Formula  System  Functional  Remark  Result
amorphous InGaZnO4 (cooled at 270 K/ps)  O atom (of a hydroxyl; neighbours In at 2.15 Å (which has 5 O), In at 2.18 Å (6 O), In at 2.43 Å (7 O); H at 0.978 Å; 0.98 Å from the defect) at interstitial H (charge +1; as a hydroxyl; nearest metals In at 2.6 Å, In at 2.7 Å, In at 2.8 Å, Ga at 2.8 Å and Zn at 2.9 Å), 1 eV broadening, energy scale calibrated to ZnO's measured peak  r²SCAN with a full core hole  not checked against measurements; a learned potential made the glass; includes a lasting rearrangement of the glass  O K-edge absorption intensity at the top of peak 1 of 2 (as a cross section) 1.23 Mb; O K-edge XAS peak cross-section (peak 2 of 2) 0.90 Mb
EtCOOH adsorbed on amorphous Al2O3 with 7.2 OH per nm²  coverage 0.90 per nm², intact  RPBE-D3//r²SCAN+rVV10  not checked against measurements; one small patch, and a learned potential made the glass; the surface is metastable, as it has a lower form  E_ads (negative for stable adsorption) -1.18 eV
non-crystalline Si₃N₄ with 4.3 surface NH₂ and 4.3 surface NH per square nanometer  tetrakis(dimethylamido)hafnium adsorbed on a full inhibitor layer of pivalic acid (bound by tBuCOOH + NH2* → C5H9O2* + NH3; 3.4 per nm²), 1.16 nm² cell  HSE06-D3(BJ)//r²SCAN+rVV10  not checked against measurements; one patch of a glass that a learned potential made; the slab has a lower form  molecular adsorption energy (negative if bound) -0.67 eV
addition of neutral C₂H₄O₂ to [Ge(OH)₄] yielding [Ge(C₂H₃O₂)(OH)₃(H₂O)] in aqueous medium  ligand, in any protonation state: acetate  PBE0-D3(BJ)/SMD//B3LYP-D4 with 12 explicit outer waters  not checked against measurements, and ωB97M-V/SMD's mean absolute error on binding constants is 1.8 log units  log_10 K (25 °C) -2.4
Rh(s) growth from the gas-phase reactants RhH(CO)₄ + 2 H₂O₂ with 4 CO₂ and 5/2 H₂ as gaseous by-products  -  ωB97M-V with measured sublimation enthalpies  this method missed its lab check  ΔrH(298 K) -8.18 eV
amorphous HfO₂ with 6.7 OH/nm²  reaction [C2H3O2]* + Hf(NEtMe)4 → NEtMe* + [C2H3O2]Hf(NEtMe)3* (Hf(NEtMe)4 = tetrakis(ethylmethylamido)hafnium) at a full inhibitor layer of acetic acid (bound by AcOH + OH* → C2H3O2* + H2O; 6.7 per nm²), less one molecule per cell,, 1.19 nm² cell, gas at 10 Pa  transition-state theory on ωB97M-V//r²SCAN+rVV10  not checked against measurements; an unconfirmed saddle; crowded by its periodic images; one patch of a glass that a learned potential made; the product can fall back, so it assumes a further step that takes 1 s; with estimated vibrations  log10 of the net rate per site in s⁻¹ at 150 °C, ignoring competing reactions -24.4; log10 of the net rate per site in s⁻¹ at 250 °C, ignoring competing reactions -23.6; log10 of the net rate per site in s⁻¹ at 350 °C, ignoring competing reactions -23.1
bare Mo(110) surface  reaction [C2H3O]* + Ru(EtCp)2 → EtCp* + [C2H3O]Ru(EtCp)* (Ru(EtCp)2 = bis(ethylcyclopentadienyl)ruthenium) at a full inhibitor layer of acetic acid (bound by AcOH → C2H3O* + O* + ½ H2; 3.9 per nm²), 1.54 nm² cell, gas at 10 Pa  transition-state theory on r²SCAN+rVV10  not checked against measurements; an unconfirmed saddle; its electronic state is in doubt; with estimated vibrations  log10(A / s⁻¹) for the reaction from the adsorbed state at 250 °C 12.9; log10 of the forward rate constant from the adsorbed state (s⁻¹) at 250 °C -15.9
bare Cu(111)  surface Cu atom (bonded to 9 Cu, and to Cl of the adsorbate; level with the adsorbate-free surface's top heavy atom; one of 6 alike) beside reacted Cl2 (split into 2 × Cl (on Cu)), coverage 1.14 per nm²  RPBE ΔSCF on r²SCAN+rVV10 geometries  other products may be lower  Cu 2p3/2 binding energy (referenced to the Fermi level, calibrated to one measured line) 932.58 eV; Cu 2p3/2 core-level shift with respect to the substrate line -0.23 eV
the gas-phase reaction [BCl2(OiPr)]2 → 2 BCl2(OiPr)  -  PBE0-D3(BJ)  not checked against measurements  dissociation enthalpy at 298 K 39.6 kJ/mol; ΔS(298 K, 1 bar) for the reaction 236 J/(mol K)
tricarbonyl(1,3-cyclohexadiene)ruthenium adsorbed on Si(100)-(2×1), with one H on each dimer atom  coverage 0.85 per nm², intact  RPBE-D3//r²SCAN+rVV10  not checked against measurements  E_ads (negative for stable adsorption) -0.46 eV
amorphous SiO₂ with 4.1 OH/nm²  bis(2,4-dimethylpentadienyl)ruthenium adsorbed on a full inhibitor layer of bis(dimethylamino)dimethylsilane (bound by SiMe2(NMe2)2 + H* → SiC4H12N* + C2H7N; 2.1 per nm²), 1.45 nm² cell  r²SCAN+rVV10  not checked against measurements; one patch of a glass that a learned potential made; the slab has a lower form  molecular adsorption energy (negative if bound) -0.87 eV
polar Pca2₁ ZrO₂ containing Ca on 3.12% of cation sites together with compensating O-site vacancies on 1.56% of O sites  stress-free, one quasi-random Zr31CaO63 cell  HSE  not checked against measurements  unit-cell parameter a 5.270 angstrom; lattice parameter b 5.062 angstrom; unit-cell dimension along the c axis 5.102 angstrom
w-AlN:Lu with Lu at 8.33% of cation sites  stress-free, one quasi-random Al44Lu4N48 cell  GGA-PBEsol  -  open-circuit longitudinal sound velocity along the c axis 9.09 km s⁻¹
parallel bilayer of MoSi2N4 sliding from AbBcBbA BcCaCcB to AbBcBbA CaAbAaC stacking  sites lettered from the bottom, anions in capitals  r²SCAN+rVV10  not checked against measurements  change in electrostatic potential difference across the slab (vacuum above minus vacuum below) -258.7 mV; switchable vertical polarization in 2D (half the absolute difference in areal dipole density between the two states) 1.145 pC/m; energy per unit area required to separate the layers 26.52 meV/Å^2; E_barrier for interlayer sliding 12.50 meV per unit cell; interlayer sliding barrier per unit area 1.727 meV/Å^2; maximum interlayer shear stress 520 MPa
polar Pca2₁ ZrO₂ containing Sc on 6.25% of cation sites together with compensating O-site vacancies on 1.56% of O sites  (111) film at +3% biaxial strain, one quasi-random Zr30Sc2O63 cell, single domain, axis 1 the long one and 3 along the polarization as counted from fluorite  DFT-LDA  not checked against measurements  e33 piezoelectric coefficient -1.98 C/m2; e31 piezoelectric coefficient -1.53 C/m2; e32 piezoelectric coefficient -2.81 C/m2; e15 piezoelectric coefficient -0.10 C/m2; e24 piezoelectric coefficient 1.46 C/m2
oxygen-deficient, lanthanum-doped ZrO₂ in the polar Pca21 structure (compensating vacancies on 1.56% of O sites, dopants on 6.25% of cation sites and filling adjacent cation layers one by one along the c axis)  stress-free, Zr30La2O63 cell, uniform polarization reversal with oxygen crossing the cation planes, through Pbcm  DFT-LDA  the same calculation in r2SCAN+rVV10 missed its lab check; real films switch at far lower fields  theoretical intrinsic coercivity from the steepest slope of the polarization-reversal path, forward 13.5 MV/cm; backward-switching intrinsic Ec, from the steepest gradient of the energy–polarization path 14.5 MV/cm